| Crystal | Symmetry | Theory | Lattice constant a [Å] | Lattice constant c [Å] | Density [g/cm³] | Mean distance to the nearest neighbour [Å] | observed |
|---|---|---|---|---|---|---|---|
| stannite CdCu2SiTe4 | I-42m, No. 121 | r2SCAN | 6.148 | 11.86 | 5.764 | 2.596 | a = 6.12, c = 11.79 Å (tetragonal), density = 5.86 g/cm³ (stannite, 300 K, X-ray) |